Simulation summary

[r2SCAN on r2SCAN+rVV10 geometries] amorphous phosphosilicate with a 1:8 phosphorus-to-silicon atom ratio (represented by Si32P4O74), reaction P=O + NH3 → P(NH2)-OH of one molecule with one P=O bond, at one 1.45 Å bond picked for a low transition state and for a low product, with the attacked P bonded to 4 O, and the double bond's O to 1 P (remark: the same calculation in r2SCAN+rVV10 missed its lab check on reaction energies; the glass is a bond-switching model): ΔEr with respect to the isolated gas molecule and the empty glass host (exothermic if < 0) = 0.26 eV
[PBE0-D3(BJ)//ωB97X-D3(BJ)] dissociative electron attachment to gas-phase AsH2(SH) yielding H⁻ and AsH(SH) (remark: not checked against measurements): 0 K thermochemical threshold energy = 2.19 eV
[DFT-r2SCAN] silicon dangling bond back-bonded to three silicon atoms near the interface of Al2O3 with Si(001), top interface Al2O3/Si(001), no. 1, 0.9 Å on the Si side (remark: one site in one model; the same calculation in HSE06 failed its lab check): spacing of the (q/q−1) and (q+1/q) charge transition levels, U_eff = ε(q/q−1) − ε(q+1/q), at q = 0 = 0.58 eV
[ωB97M-V//ωB97X-D3(BJ)] the gas-phase dissociation Ag(CO)⁻ (in loosely held pieces) → Ag⁻ + CO (remark: not checked against measurements): energy of dissociation at 0 K = 0.05 eV
[B3LYP-D4/C-PCM with 12 explicit outer waters] aqueous [Hf(C2H6O7P2)(H2O)6]²⁺ ion, square antiprismatic, singlet, ligand bound by 2 phosphoryl O, protonated at alcohol O and phosphoryl O ×2; ligand, in any protonation state: 1-hydroxyethane-1,1-diphosphonate: dav(Hf–O_phosphoryl) = 2.132 angstrom, average Hf–O distance to the coordinated water molecules = 2.249 angstrom, count of donated hydrogen bonds to outer-sphere water = 11, number of HOH···solute hydrogen bonds from the outer waters = 4
[DFT-HSE06] NiBe (space group Pm-3m), r2SCAN structure (remark: the lattice has imaginary phonons at 295 K in one or more functionals): average Fermi velocity = 9.13 ×10⁵ m/s
[r2SCAN+rVV10] a parallel bilayer of MoSi2N4 in AbBcBbA AbBcBbA stacking, sites lettered from the bottom, anions in capitals (remark: not checked against measurements): energy relative to AbBcBbA BcCaCcB stacking = 63.59 meV per unit cell, perpendicular distance between facing atomic planes of neighbouring layers = 3.486 angstrom
[r2SCAN+rVV10] orthorhombic Hf0.5Zr0.5O2 (Pbcn, nonpolar) doped with 6.25 cation% Ta and 3.12 anion% N, fully relaxed Hf15Zr15Ta2O62N2 supercell, one special quasi-random structure (remark: not checked against measurements): relative energy with respect to the ferroelectric Pca2_1 phase = 75.1 meV per formula unit
[DFT-r2SCAN] amorphous phase of In-Ga-Zn-O with 1:1:2 cation stoichiometry, Ga atom (bonded to 4 O; 2.92 Å from the defect) at interstitial H (charge +1; as a hydroxyl; nearest metals Zn at 2.5 Å, Zn at 2.6 Å, In at 2.7 Å, In at 2.8 Å and Ga at 2.9 Å) (remark: not checked against measurements; a learned potential made the glass; includes a lasting rearrangement of the glass; without the cell's charged background, about 0.2 eV higher per unit of positive charge; with the core hole its sign may differ): Ga 1s binding energy shift in the initial-state approximation, relative to the Ga mean in the pristine film = -0.28 eV, Ga 1s BE shift (initial state only, same atom, defective minus pristine) = 0.08 eV
[RPBE ΔSCF on r2SCAN+rVV10 geometries] bare Pt(111), C atom (in C9H9O3Ru; bonded to 3 C and Ru; one of 2 alike) of the adsorbed product of the step Ru(dmbd)(CO)3 → C9H9O3Ru* + H* (Ru(dmbd)(CO)3 dissociates at a C-H bond of one of the diene's methyls; dmbd = 2,3-dimethylbutadiene), coverage 0.94 per nm² (remark: its lab check passed, but had no case like this; the program warned about the relaxation's electronic state; the product may have lower forms): Fermi-referenced C 1s XPS binding energy calibrated to a single measured peak = 284.31 eV
[DFT-HSE06] fluorine-on-oxygen substitutional defect in amorphous indium-gallium-zinc oxide (In:Ga:Zn molar ratio of 10:1:1) (remark: a learned potential made the glass; not checked against measurements; some sites trap no further electrons; some of its traps are shallow in r2SCAN, and may ionise in a larger cell): standard deviation of the (+1/-1) charge transition level over sites = 0.39 eV
[PBE0-D3(BJ)/SMD//B3LYP-D4 with no outer waters] the aqueous conversion of [Ta(C4H2O4)(OH)3(H2O)] (octahedral, singlet, ligand bound by 2 carboxyl O) to [Ta(C4H3O4)(OH)4(H2O)] (octahedral, singlet, ligand bound by 1 carboxyl O, protonated at carboxyl O), balanced by liquid water; ligand, in any protonation state: maleate (remark: not checked against measurements): standard Gibbs free energy change at 25 °C = -1.0 kJ mol⁻¹
[ωB97M-V//ωB97X-D3(BJ)] the gas-phase dissociation BOI⁻ → BI⁻ + O (remark: not checked against measurements): energy of dissociation at 0 K = 8.68 eV
[PBE0-D3(BJ)//ωB97X-D3(BJ)] polar dissociation of an isolated MoSF3 molecule to MoF3⁺ and S⁻ by electron impact (remark: not checked against measurements): 0 K thermochemical threshold energy = 11.24 eV
[HSE06 on r2SCAN+rVV10 geometries] ZrO2, polar orthorhombic Pca21 structure, O sublattice 4.69% vacant with no charge compensation, tetragonal-phase-mediated homogeneous ferroelectric switching, Zr32O61 supercell, zero external stress: calculated Eg (at the transition state) = 2.0 eV
[HSE06+rVV10 on r2SCAN+rVV10 geometries] one Hf atom on a free-standing InSe monolayer missing one Se atom from its upper face (remark: the same calculation in r2SCAN+rVV10 missed its lab check; may not be converged; the atom pulls one of the sheet's from its place; the highest hop lies on one face, not in the crossing): ETS (through-sheet penetration, free atom = 0) = -3.92 eV, saddle-point energy for permeation through the sheet, relative to an adatom on the pristine sheet = 0.61 eV